First-principles data

According to DFT-PBEsol, the point defect $\mathrm{V_{Pd}}^{0}$ (next to 2 Pd and 10 Pt) in Pt$_4$Pd$_3$ (space group Immm, No. 71) (Pd-rich case, periodic cell with 35 atoms) has a defect formation enthalpy ΔH$_f$ of 1.22 eV.
According to r2SCAN+SOC, the point defect $\mathrm{V_{Sn}}^{0}$ (6-fold site) in ZrCuSn (space group P31m, No. 157) (27 atoms per supercell, pure elements as reference) (remark: doubtful: it includes the strain energy of another functional's geometry) has a defect formation enthalpy ΔH$_f$ of 2.21 eV.
At the DFT-HSE06 level, the point defect $\mathrm{V_{Se}}^{0}$ (site 3 of 7) in ordered W$_{0.75}$Mo$_{0.25}$S$_{0.25}$Se$_{1.75}$ (space group Pm, No. 6) (24 atoms per supercell, pure elements as reference) (remark: doubtful: it includes the strain energy of another functional's geometry) shows a defect formation enthalpy ΔH$_f$ of 3.15 eV.
According to DFT-PBEsol, a neutral Ga-on-Se antisite in BaCu2GaSe4 (space group I-42m) (32-atom cell, from the pure elements) has a defect formation enthalpy ΔH$_f$ of 1.65 eV.
At the MACE-MPA-0 (machine-learned potential) level, the point defect $\mathrm{V_{Co}}^{0}$ (site 3 of 6) in Ta$_2$NbMoCo$_{12}$ (space group C2, No. 5) (32 atoms per supercell, pure elements as reference) shows a defect formation enthalpy ΔH$_f$ of 1.74 eV.
According to DFT-PBEsol, the point defect $\mathrm{Vac_{Mg}}^{0}$ (site 1 of 3) in Mg$_6$VFeO$_8$ (space group P4/mmm, No. 123) (32 atoms per supercell, pure elements as reference) has a defect formation enthalpy ΔH$_f$ of 2.09 eV.
According to PET-OMat-S (machine-learned potential), a neutral Cr-on-Mo antisite in Mo2CrPtN (space group P4/mmm) (30-atom cell, from the pure elements) has a defect formation enthalpy ΔH$_f$ of -0.10 eV.
According to DFT-r2SCAN, the point defect $\mathrm{Co_{Zn}}^{0}$ (12-fold site) in HfCo$_4$Zn$_8$ (space group C2/m, No. 12) (26 atoms per supercell, pure elements as reference) has a defect formation enthalpy ΔH$_f$ of -0.09 eV.
At the vdW-DF-cx level, the point defect $\mathrm{Cu_{i}}^{0}$ in Rb$_2$CuF$_5$ (space group P4/mmm, No. 123) (32 atoms per supercell, pure elements as reference) (remark: doubtful: it includes the strain energy of another functional's geometry) shows a defect formation enthalpy ΔH$_f$ of -2.34 eV.
According to r2SCAN+rVV10, a neutral Ni vacancy (12-fold site) in CeNi9Si2 (space group I41/amd) (24-atom cell, from the pure elements) (remark: doubtful: it includes the strain energy of another functional's geometry) has a defect formation enthalpy ΔH$_f$ of 1.84 eV.
According to DFT-HSE06, the point defect $\mathrm{Vac_{Ta}}^{0}$ (site 2 of 2) in VTaNbC$_3$ (space group P3m1, No. 156) (48 atoms per supercell, pure elements as reference) (remark: doubtful: it includes the strain energy of another functional's geometry) has a defect formation enthalpy ΔH$_f$ of 4.39 eV.
At the DFT-PBEsol level, the point defect $\mathrm{As_{Al}}^{0}$ (site 2 of 3) in ordered Ga$_{0.4}$Al$_{0.6}$P$_{0.8}$As$_{0.2}$ (space group Imm2, No. 44) (30 atoms per supercell, pure elements as reference) shows a defect formation enthalpy ΔH$_f$ of 2.44 eV.
According to DFT-PBEsol, the point defect $\mathrm{Se_{Hg}}^{0}$ (site 4 of 5) in CdHg$_5$SeTe$_5$ (space group P1, No. 1) (24 atoms per supercell, pure elements as reference) has a defect formation enthalpy ΔH$_f$ of 1.52 eV.
At the rVV10 level, the point defect $\mathrm{Sn_{Hf}}^{0}$ (next to 5 Se and 1 Te) in Hf$_2$SnSe$_5$Te (space group Cm, No. 8) (27 atoms per supercell, pure elements as reference) shows a defect formation enthalpy ΔH$_f$ of 2.99 eV.
According to SG4, the point defect $\mathrm{Sn_{Si}}^{0}$ (site 2 of 4) in ordered Sn$_{0.25}$Si$_{0.25}$Ge$_{0.5}$ (space group Cm, No. 8) (32 atoms per supercell, pure elements as reference) (remark: doubtful: it includes the strain energy of another functional's geometry) has a defect formation enthalpy ΔH$_f$ of 0.01 eV.
According to BEEF-vdW, the point defect $\mathrm{V_{As}}^{0}$ in ordered MnP$_{0.5}$As$_{0.5}$ (space group Pmn2$_1$, No. 31) (32 atoms per supercell, pure elements as reference) (remark: doubtful: it includes the strain energy of another functional's geometry) has a defect formation enthalpy ΔH$_f$ of 2.13 eV.